{"formula": "Zr2TiAl3", "sg": "P63/mmc", "xc": "r²SCAN", "universal anisotropy factor AU": 0.03}